Q: What does PBE+D3(BJ) give for BiNbAs2Cl2 in P-6m2?
A: The atomic volume is 21.6 Å³ per atom.